zinc blende GaP (110) surface, t_film = 15.4 Å / PBEsol / mean NN distance 2.340 Å / slab thickness between the outermost nuclei 13.88 Å / shortest interatomic distance 2.319 Å
Mo₃TiC₂N₂ (112̄0) surface [No. 164], t_film = 5.7 Å / LDA / mean NN distance 2.016 Å / slab thickness between the outermost nuclei 4.056 Å / shortest interatomic distance 1.971 Å
InBP2, (11-20) film, about 7 Å thick (on the ordered crystal's own axes), with As for the outermost P / PBE / mean NN distance 2.125 Å / thickness between the outermost atoms 6.735 Å / substituent–host nearest-neighbor distance in the film 2.049 Å
ScInN2 [C2/m], (010) surface, 6.5 Å film / PBEsol / mean NN distance 2.117 Å / slab thickness between the outermost nuclei 4.947 Å / shortest interatomic distance 2.025 Å
Zn₃SSe₂ (112̄0) surface [No. 156], t_film = 8.0 Å / PBE / mean NN distance 2.367 Å / slab thickness between the outermost nuclei 6.503 Å / shortest interatomic distance 2.283 Å
B2 MgSc [Pm-3m], (110) surface, 10.1 Å film / PBEsol / mean NN distance 3.071 Å / slab thickness between the outermost nuclei 8.127 Å / shortest interatomic distance 3.040 Å
BiAlW (100) surface [No. 107], t_film = 3.5 Å / PBE / mean NN distance 2.789 Å / slab thickness between the outermost nuclei 2.904 Å / shortest interatomic distance 2.740 Å
Cu₅Ni (100) surface [No. 12], t_film = 6.1 Å / PBEsol / mean NN distance 2.479 Å / slab thickness between the outermost nuclei 4.058 Å / shortest interatomic distance 2.472 Å
Mn2V2O7 [C2/m], (110) surface, 5.0 Å film / PBEsol / mean NN distance 1.775 Å / slab thickness between the outermost nuclei 4.132 Å / shortest interatomic distance 1.714 Å
Ge2STe [Cm], (010) surface, 9.9 Å film / PBEsol / mean NN distance 2.509 Å / slab thickness between the outermost nuclei 8.139 Å / shortest interatomic distance 2.285 Å
HfPbNP [No. 160], sheet, layer count 1 / PBE+D3(BJ) / mean NN distance 2.398 Å / thickness between the outermost atoms 4.295 Å / cell parameter a 3.504 Å
Fe₂SrAs₂ (101) surface [No. 139], t_film = 7.4 Å / PBEsol / mean NN distance 2.427 Å / slab thickness between the outermost nuclei 5.630 Å / shortest interatomic distance 2.225 Å
ZnCdSSe (112̄0) surface [No. 160], t_film = 10.0 Å / r2SCAN / mean NN distance 2.425 Å / slab thickness between the outermost nuclei 9.162 Å / shortest interatomic distance 2.249 Å
Zn₃Hg₂S₄Se (010) surface [No. 44], t_film = 7.9 Å / PBEsol / mean NN distance 2.341 Å / slab thickness between the outermost nuclei 6.446 Å / shortest interatomic distance 2.269 Å
Mn2ZnAl [P4/mmm], (110) surface, 3.8 Å film / PBEsol / mean NN distance 2.563 Å / slab thickness between the outermost nuclei 2.136 Å / shortest interatomic distance 2.558 Å
AlGaCu₂O₄ (101̄0) surface [No. 164], t_film = 10.1 Å / PBEsol / mean NN distance 1.862 Å / slab thickness between the outermost nuclei 9.464 Å / shortest interatomic distance 1.826 Å
Al₂GaPAs₂ (112̄0) surface [No. 156], t_film = 7.9 Å / PBEsol / mean NN distance 2.387 Å / slab thickness between the outermost nuclei 6.561 Å / shortest interatomic distance 2.321 Å
β-tin-type InSb [I-4m2], (100) surface, 11.6 Å film / PBEsol / mean NN distance 3.018 Å / slab thickness between the outermost nuclei 9.521 Å / shortest interatomic distance 3.016 Å
rutile MoO₂ (100) surface, t_film = 4.6 Å / PBEsol / mean NN distance 1.892 Å / slab thickness between the outermost nuclei 4.277 Å / shortest interatomic distance 1.887 Å
NbSe₂ [No. 166], sheet, 2-layer-thick film / PBE+D3(BJ) / mean NN distance 2.595 Å / thickness between the outermost atoms 9.738 Å / mean interlayer d-spacing 6.352 Å
Ti [Fm-3m], (001) surface, 8.2 Å film / PBE / mean NN distance 2.757 Å / slab thickness between the outermost nuclei 6.212 Å / shortest interatomic distance 2.757 Å
rock salt SrO (001) surface [No. 225], t_film = 7.8 Å / PBE / mean NN distance 2.545 Å / slab thickness between the outermost nuclei 5.135 Å / shortest interatomic distance 2.522 Å
Al₃Ga₂As₃Sb₂ (010) surface [No. 8], t_film = 4.2 Å / PBE / mean NN distance 2.477 Å / slab thickness between the outermost nuclei 2.962 Å / shortest interatomic distance 2.420 Å
Hf2Zr2S4TeSe3, sheet / PBEsol / mean NN distance 2.593 Å / thickness between the outermost atoms 3.536 Å / cell parameter a 7.348 Å / cell length b 12.76 Å / average distance between Se and its 3 nearest neighbours 2.660 Å / average distance between Te and its 3 nearest neighbours 2.883 Å
TiSb₂ (101) surface [No. 140], t_film = 10.8 Å / r2SCAN / mean NN distance 2.812 Å / slab thickness between the outermost nuclei 9.596 Å / shortest interatomic distance 2.745 Å
SnAuLi₂ (110) surface [No. 216], t_film = 6.8 Å / PBEsol / mean NN distance 2.672 Å / slab thickness between the outermost nuclei 5.088 Å / shortest interatomic distance 2.575 Å
scheelite HfGeO₄ / PBEsol (remark: doubtful) / mean NN distance 1.836 Å
W₆C₅ (010) surface [No. 12], t_film = 4.6 Å / PBEsol / mean NN distance 2.122 Å / slab thickness between the outermost nuclei 3.122 Å / shortest interatomic distance 2.089 Å
Mo₄Nb₃ (110) surface [No. 12], t_film = 13.1 Å / PBEsol / mean NN distance 2.645 Å / slab thickness between the outermost nuclei 12.05 Å / shortest interatomic distance 2.509 Å
Cd₅S₂Se₂Te (100) surface [No. 119], t_film = 4.3 Å / PBEsol / mean NN distance 2.519 Å / slab thickness between the outermost nuclei 4.412 Å / shortest interatomic distance 2.439 Å
Ga5AsSb4 [Imm2], (100) surface, 8.7 Å film / PBE / mean NN distance 2.600 Å / slab thickness between the outermost nuclei 7.193 Å / shortest interatomic distance 2.464 Å
NaTlGeF6 [F-43m], (110) surface, 11.7 Å film / PBEsol / mean NN distance 1.969 Å / slab thickness between the outermost nuclei 11.41 Å / shortest interatomic distance 1.798 Å